the reaction SiHF3* → SiHF2* + F* on Pt(111) by harmonic transition-state theory on optB88-vdW//rev-vdW-DF2 (remark: the same calculation in rev-vdW-DF2 missed its lab check on barriers; it probably has a faster way to split; DFT didn't follow the whole path) -> lg(k_fwd/s⁻¹) at 200 °C -0.2, lg(k_fwd/s⁻¹) at 300 °C 1.8, lg(k_fwd/s⁻¹) at 400 °C 3.2, log10 of the reverse rate coefficient in s⁻¹ per surface site at 300 °C, for unit coverages of the reacting species 12.1, base-10 logarithm of the reactive sticking coefficient at 300 °C -10.9
elementary step PH3* → PH2* + H* at the Al/Ru-terminated (110) surface of RuAl by harmonic transition-state theory on r²SCAN+rVV10//rev-vdW-DF2 (remark: the same calculation in rev-vdW-DF2 missed its lab check on barriers; the saddle is mainly another motion than the bond's breaking; the slab's lower magnetic state isn't used) -> lg(k_fwd/s⁻¹) at 200 °C 11.5, lg(k_fwd/s⁻¹) at 300 °C 11.5, lg(k_fwd/s⁻¹) at 400 °C 11.6, log10 of the reverse rate coefficient in s⁻¹ per surface site at 300 °C, for unit coverages of the reacting species 1.5, base-10 logarithm of the reactive sticking coefficient at 300 °C 0.0
the reaction BF3* → BF2* + F* on Rh(100) by harmonic transition-state theory on optB88-vdW//rev-vdW-DF2 (remark: the same calculation in rev-vdW-DF2 missed its lab check on barriers) -> lg(k_fwd/s⁻¹) at 200 °C 3.8, lg(k_fwd/s⁻¹) at 300 °C 5.1, lg(k_fwd/s⁻¹) at 400 °C 6.0, log10 of the reverse rate coefficient in s⁻¹ per surface site at 300 °C, for unit coverages of the reacting species 10.5, base-10 logarithm of the reactive sticking coefficient at 300 °C -7.3
the reaction (CH3)3CNH2* → CH3C(CH2)(CH3)NH2* + H* on Ru(0001) precovered with 7.9 CO per nm², 1.02 nm² cell by harmonic transition-state theory on rev-vdW-DF2 (remark: this method missed its lab check on clean surfaces' barriers; may be too fast, as any rise to the separated fragments isn't counted) -> lg(k_fwd/s⁻¹) at 200 °C 6.9, lg(k_fwd/s⁻¹) at 300 °C 7.9, lg(k_fwd/s⁻¹) at 400 °C 8.6
reaction H2* → 2 H* on Si-terminated Mo3Si(110) precovered with 17.7 H per nm², surface cell area 1.35 nm² by harmonic transition-state theory on r²SCAN+rVV10//rev-vdW-DF2 (remark: the same calculation in rev-vdW-DF2 missed its lab check on clean surfaces' barriers; an adsorbed state may be short-lived; the layer rearranges into a higher form than its reference, and a lower one may exist; the search may have missed a lower arrangement of the layer) -> lg(k_fwd/s⁻¹) at 200 °C 8.1, lg(k_fwd/s⁻¹) at 300 °C 8.9, lg(k_fwd/s⁻¹) at 400 °C 9.5
the reaction Mo(CH2CHCHCH2)3* → Mo(CH2CHCHCH2)2(CH2CHCHCH)* + H* on Mo(110) by harmonic transition-state theory on RPBE//rev-vdW-DF2 -> lg(k_fwd/s⁻¹) at 200 °C 11.7, lg(k_fwd/s⁻¹) at 300 °C 11.9, lg(k_fwd/s⁻¹) at 400 °C 12.1, log10 of the reverse rate coefficient in s⁻¹ per surface site at 300 °C, for unit coverages of the reacting species 3.4, base-10 logarithm of the reactive sticking coefficient at 300 °C 0.0
reaction Co(iPr-amd)2* → Co(iPr-amd)* + iPr-amd* on Si-terminated CoSi2(111) precovered with 0.7 iPr-amd per nm², 1.49 nm² cell, iPr-amd: N,N'-diisopropylacetamidinate by harmonic transition-state theory on optB88-vdW//rev-vdW-DF2 (remark: the same calculation in rev-vdW-DF2 missed its lab check on clean surfaces' barriers; a lower path may have been missed; only an estimate, as no saddle converged; may be too fast, as any rise to the separated fragments isn't counted) -> lg(k_fwd/s⁻¹) at 200 °C -5.1, lg(k_fwd/s⁻¹) at 300 °C -1.7, lg(k_fwd/s⁻¹) at 400 °C 0.7, log10(reaction probability per collision from the gas) at 300 °C, site blocking by the layer ignored -9.5
the reaction Pt(CH3)2(CO)2* → Pt(CH3)(CO)2* + CH3* on Si-terminated PtSi(011) (axes b < a < c) precovered with 5.7 Cl per nm², 1.58 nm² cell by harmonic transition-state theory on r²SCAN+rVV10//rev-vdW-DF2 (remark: the same calculation in rev-vdW-DF2 missed its lab check on clean surfaces' barriers; the surface itself rearranges; may be too fast, as any rise to the separated fragments isn't counted) -> lg(k_fwd/s⁻¹) at 200 °C -8.2, lg(k_fwd/s⁻¹) at 300 °C -4.8, lg(k_fwd/s⁻¹) at 400 °C -2.4
the reaction SiH3N(C(CH3)(NCH(CH3)2))(CH(CH3)2)* → SiH2N(C(CH3)(NCH(CH3)2))(CH(CH3)2)* + H* on Cu(111) by harmonic transition-state theory on optB88-vdW//rev-vdW-DF2 (remark: the same calculation in rev-vdW-DF2 missed its lab check on barriers; a lower, chelated state may have been missed) -> lg(k_fwd/s⁻¹) at 200 °C 13.0, lg(k_fwd/s⁻¹) at 300 °C 13.0, lg(k_fwd/s⁻¹) at 400 °C 13.1
reaction Ti(CH3)2Cp2* → Ti(cyclo[CCHCHCHCH])(CH3)2(Cp)* + H* on Si-terminated C54-TiSi2(111) precovered with 8.8 Si per nm², surface cell area 1.82 nm² by harmonic transition-state theory on r²SCAN+rVV10//rev-vdW-DF2 (remark: the same calculation in rev-vdW-DF2 missed its lab check on clean surfaces' barriers; a pose with a barely broken bond is lower; an adsorbed state may be short-lived; the search may have missed a lower arrangement of the layer; may be too fast, as any rise to the separated fragments isn't counted) -> lg(k_fwd/s⁻¹) at 200 °C 4.0, lg(k_fwd/s⁻¹) at 300 °C 5.4, lg(k_fwd/s⁻¹) at 400 °C 6.4
CCCHCHCO* → CHCHCC* + CO* on Ir(100) by harmonic transition-state theory on RPBE//rev-vdW-DF2 -> lg(k_fwd/s⁻¹) at 200 °C 9.9, lg(k_fwd/s⁻¹) at 300 °C 10.5, lg(k_fwd/s⁻¹) at 400 °C 10.9, log10 of the reverse rate coefficient in s⁻¹ per surface site at 300 °C, for unit coverages of the reacting species 0.8
dissociation step *CHOH → *CH + *OH on the (100) facet of HfN terminated by both Hf and N by harmonic transition-state theory on r²SCAN+rVV10//rev-vdW-DF2 (remark: the same calculation in rev-vdW-DF2 missed its lab check on barriers) -> lg(k_fwd/s⁻¹) at 200 °C 7.9, lg(k_fwd/s⁻¹) at 300 °C 8.6, lg(k_fwd/s⁻¹) at 400 °C 9.1, log10 of the reverse rate coefficient in s⁻¹ per surface site at 300 °C, for unit coverages of the reacting species -7.7
the reaction SiBrCH3* → SiCH3* + Br* on Si-terminated Mo5Si3(110) by harmonic transition-state theory on rev-vdW-DF2 (remark: this method missed its lab check on barriers) -> lg(k_fwd/s⁻¹) at 200 °C 7.4, lg(k_fwd/s⁻¹) at 300 °C 8.3, lg(k_fwd/s⁻¹) at 400 °C 8.9, log10 of the reverse rate coefficient in s⁻¹ per surface site at 300 °C, for unit coverages of the reacting species 3.6
the reaction NiCp(NO)* → Ni(NO)* + (Cp)* on Ni-terminated δ-Ni2Si(100) (axes b < a < c) precovered with 4.8 I per nm², 1.05 nm² cell by harmonic transition-state theory on optB88-vdW//rev-vdW-DF2 (remark: the same calculation in rev-vdW-DF2 missed its lab check on clean surfaces' barriers; the saddle has no imaginary mode on a rigid slab; may be too fast, as any rise to the separated fragments isn't counted) -> lg(k_fwd/s⁻¹) at 200 °C 3.6, lg(k_fwd/s⁻¹) at 300 °C 5.1, lg(k_fwd/s⁻¹) at 400 °C 6.2, log10(reaction probability per collision from the gas) at 300 °C, site blocking by the layer ignored -0.2
surface reaction cyclo[CH(SiCl2)CHCHCHCH]* → (Cp)* + SiCl2* over the (110) surface of tetragonal MoSi2, Mo/Si-terminated by harmonic transition-state theory on RPBE//rev-vdW-DF2 -> lg(k_fwd/s⁻¹) at 200 °C 6.9, lg(k_fwd/s⁻¹) at 300 °C 8.3, lg(k_fwd/s⁻¹) at 400 °C 9.4, log10 of the reverse rate coefficient in s⁻¹ per surface site at 300 °C, for unit coverages of the reacting species 11.5
the reaction NH3* + O* → NH2* + OH* on Al-terminated NiAl(100) by harmonic transition-state theory on optB88-vdW//rev-vdW-DF2 (remark: the same calculation in rev-vdW-DF2 missed its lab check on barriers; a lower minimum lies just before the saddle) -> log10 of the forward rate coefficient in s⁻¹ per surface site at 200 °C, for unit coverages of the reactants 12.6, log10 of the forward rate coefficient in s⁻¹ per surface site at 300 °C, for unit coverages of the reactants 12.4, log10 of the forward rate coefficient in s⁻¹ per surface site at 400 °C, for unit coverages of the reactants 12.3